Computed values

According to r2SCAN, the Zn_Ga–V_As center in zinc blende AsGa (F-43m, No. 216) (q = 0) (remark: such values missed their lab check; one k-point can split like atoms by about 0.3 eV) has an initial-state As 3d binding-energy shift from the perfect crystal (mean over 3 atoms 3.0 Å from the defect's centre) of -0.24 eV, an initial-state As 3d binding-energy shift from the perfect crystal (mean over 2 atoms 4.0 Å from the defect's centre) of 0.05 eV, an initial-state As 3d binding-energy shift from the perfect crystal (mean over 2 atoms 4.2 Å from the defect's centre) of -0.07 eV, an initial-state As 3d binding-energy shift from the perfect crystal (mean over 2 atoms 4.3 Å from the defect's centre) of 0.20 eV and an initial-state As 3d binding-energy shift from the perfect crystal (mean over 2 atoms 5.2 Å from the defect's centre) of -0.06 eV.